Calculated properties

When ScInO3 [#156] is calculated with SevenNet-0 (machine-learned potential), the elastic constant C11 is 226.3 GPa, the elastic constant C12 is 139.7 GPa, the elastic constant C13 is 70.79 GPa, the elastic constant C33 is 162.7 GPa and the elastic constant C44 is 46.30 GPa.